Computed values

At the r²SCAN+U level, CrAm2TaO6 [C2/m, No. 12] shows a quadrupole coupling size (Ta) of 223 MHz and a highest NQR line (Ta) of 44.8 MHz.
At the r²SCAN level, Y2ScHfN4 [P2/m, No. 10] shows a quadrupole coupling size (Hf) of 372 MHz and a highest NQR line (Hf) of 73.4 MHz.
At the r²SCAN+rVV10 level, C12H11ClN4O2Pd [C2/m, No. 12] shows a quadrupole coupling size (Cl) of 3.21 MHz and a highest NQR line (Cl) of 1.62 MHz.
According to r²SCAN, Ca2Ag6Ga3 [P-62m] has a quadrupole coupling size (Ga) of 20.6 MHz and a highest NQR line (Ga) of 10.4 MHz.
At the r²SCAN+rVV10 level, La4BiSb2 [I-42d, No. 122] shows a quadrupole coupling size (Bi) of 140 MHz, a highest NQR line (Bi) of 23.4 MHz, a field gradient Vzz (Sb) of 7.63 ×10²¹ V/m², a field gradient's asymmetry (Sb) of 0.25, a quadrupole coupling size (Sb) of 100 MHz and a highest NQR line (Sb) of 29.7 MHz.
According to r²SCAN+U+rVV10, HgCoCl4 [P-42c] has a quadrupole coupling size (Cl) of 25.0 MHz and a highest NQR line (Cl) of 13.9 MHz.
At the r²SCAN level, SrCa2Pd2 [C2/c, No. 15] shows a quadrupole coupling size (Ca) of 3.17 MHz, a highest NQR line (Ca) of 0.634 MHz, a field gradient Vzz (Pd) of 6.18 ×10²¹ V/m², a field gradient's asymmetry (Pd) of 0.18, a quadrupole coupling size (Pd) of 98.6 MHz and a highest NQR line (Pd) of 29.4 MHz.
At the r²SCAN level, RbNdMo2O8 [Pbcn, No. 60] shows a quadrupole coupling size (Mo) of 4.37 MHz and a highest NQR line (Mo) of 1.29 MHz.
At the r²SCAN level, Au2PdGa [Fmmm, No. 69] shows a quadrupole coupling size (Ga) of 20.6 MHz and a highest NQR line (Ga) of 11.0 MHz.
At the r²SCAN level, MgGa2S4 [P-42m, No. 111] shows a quadrupole coupling size (Ga) of 1.88 MHz, a highest NQR line (Ga) of 1.08 MHz, a field gradient Vzz (S) of -11.6 ×10²¹ V/m², a field gradient's asymmetry (S) of 0.66, a quadrupole coupling size (S) of 19.4 MHz and a highest NQR line (S) of 10.4 MHz.
At the r²SCAN level, Rb3LiCu2F9 [P-3m1, No. 164] shows a quadrupole coupling size (Cu) of 71.4 MHz and a highest NQR line (Cu) of 35.7 MHz.
At the r²SCAN+rVV10 level, SrAs [Pbca, No. 61] shows a quadrupole coupling size (As) of 218 MHz and a highest NQR line (As) of 109 MHz.
At the r²SCAN level, Na2RuOsO6 [P21/c] shows a quadrupole coupling size (Ru) of 7.68 MHz and a highest NQR line (Ru) of 2.06 MHz.
At the r²SCAN level, K2Ba(SO4)2 [R-3m, No. 166] shows a quadrupole coupling size (Ba) of 78.7 MHz, a highest NQR line (Ba) of 39.3 MHz, a field gradient Vzz (S) of -0.175 ×10²¹ V/m², a field gradient's asymmetry (S) of 0.00, a quadrupole coupling size (S) of 0.294 MHz and a highest NQR line (S) of 0.147 MHz.
At the r²SCAN level, NbVRh6 [P4/mmm, No. 123] shows a quadrupole coupling size (V) of 0.203 MHz and a highest NQR line (V) of 0.043 MHz.
At the r²SCAN level, Ba2CuZn [Amm2, No. 38] shows a quadrupole coupling size (Zn) of 11.9 MHz and a highest NQR line (Zn) of 3.15 MHz.
According to r²SCAN, SrNi2Si2N [I4/mmm, No. 139] has a quadrupole coupling size (Ni) of 11.4 MHz, a highest NQR line (Ni) of 5.68 MHz, a field gradient Vzz (Si) of -0.87 ×10²¹ V/m², a field gradient's asymmetry (Si) of 0.00, a field gradient Vzz (N) of 0.89 ×10²¹ V/m² and a field gradient's asymmetry (N) of 0.00.
At the r²SCAN level, Sc2Co2Si2C [C2/m] shows a quadrupole coupling size (Co) of 26.1 MHz, a highest NQR line (Co) of 5.59 MHz, a field gradient Vzz (Si) of 2.76 ×10²¹ V/m², a field gradient's asymmetry (Si) of 0.25, a field gradient Vzz (C) of -3.08 ×10²¹ V/m² and a field gradient's asymmetry (C) of 0.47.
At the r²SCAN level, CaPdAg3 [P21/m] shows a quadrupole coupling size (Pd) of 59.3 MHz and a highest NQR line (Pd) of 16.9 MHz.
At the r²SCAN level, NiAl2Si [P-3m1, No. 164] shows a quadrupole coupling size (Al) of 5.04 MHz, a highest NQR line (Al) of 1.51 MHz, a field gradient Vzz (Si) of -3.21 ×10²¹ V/m² and a field gradient's asymmetry (Si) of 0.00.
According to r²SCAN, Ni2In2Ga [Immm, No. 71] has a quadrupole coupling size (In) of 87.4 MHz, a highest NQR line (In) of 13.4 MHz, a field gradient Vzz (Ga) of 14.8 ×10²¹ V/m², a field gradient's asymmetry (Ga) of 0.74, a quadrupole coupling size (Ga) of 61.1 MHz and a highest NQR line (Ga) of 33.2 MHz.
At the r²SCAN level, La2Pt6GaSi [Pmmn, No. 59] shows a quadrupole coupling size (Ga) of 26.4 MHz, a highest NQR line (Ga) of 13.2 MHz, a field gradient Vzz (Si) of -1.88 ×10²¹ V/m² and a field gradient's asymmetry (Si) of 0.10.
According to r²SCAN+rVV10, RbK3Na2Cl6 [C2/m, No. 12] has a quadrupole coupling size (Na) of 0.487 MHz and a highest NQR line (Na) of 0.252 MHz.
At the r²SCAN level, NaZnInF4 [P21/m, No. 11] shows a quadrupole coupling size (Zn) of 16.2 MHz, a highest NQR line (Zn) of 4.49 MHz, a field gradient Vzz (In) of -31.0 ×10²¹ V/m², a field gradient's asymmetry (In) of 0.21, a quadrupole coupling size (In) of 579 MHz and a highest NQR line (In) of 96.1 MHz.
At the r²SCAN level, Hf3Mn2Ni [P4/mmm, No. 123] shows a quadrupole coupling size (Ni) of 10.8 MHz and a highest NQR line (Ni) of 5.40 MHz.
According to r²SCAN, GeTa(PO4)3 [R3c, No. 161] has a quadrupole coupling size (Ta) of 822 MHz, a highest NQR line (Ta) of 176 MHz, a field gradient Vzz (P) of -1.83 ×10²¹ V/m² and a field gradient's asymmetry (P) of 0.23.
At the r²SCAN+rVV10 level, Cs2GeOSeS [C2/m, No. 12] shows a quadrupole coupling size (O) of 5.79 MHz, a highest NQR line (O) of 1.56 MHz, a field gradient Vzz (Se) of 37.1 ×10²¹ V/m², a field gradient's asymmetry (Se) of 0.12, a field gradient Vzz (S) of 15.8 ×10²¹ V/m² and a field gradient's asymmetry (S) of 0.15.
According to r²SCAN, Sr2Pt4In3Sb [P-4m2, No. 115] has a quadrupole coupling size (Sb) of 133 MHz and a highest NQR line (Sb) of 39.8 MHz.
According to r²SCAN+U+rVV10, CsKMnI4 [P21/m, No. 11] has a quadrupole coupling size (K) of 1.14 MHz, a highest NQR line (K) of 0.612 MHz, a field gradient Vzz (Mn) of 0.67 ×10²¹ V/m², a field gradient's asymmetry (Mn) of 0.40, a quadrupole coupling size (Mn) of 5.32 MHz and a highest NQR line (Mn) of 1.55 MHz.
According to r²SCAN, Ca2ZrTiAs4 [P2/m] has a quadrupole coupling size (Ti) of 7.40 MHz and a highest NQR line (Ti) of 1.59 MHz.
According to r²SCAN, CaPtGa [Pnma, No. 62] has a quadrupole coupling size (Ga) of 15.0 MHz and a highest NQR line (Ga) of 7.99 MHz.
According to r²SCAN, Sr3Ni2Zn2As4 [P-3m1, No. 164] has a quadrupole coupling size (Zn) of 5.29 MHz and a highest NQR line (Zn) of 1.59 MHz.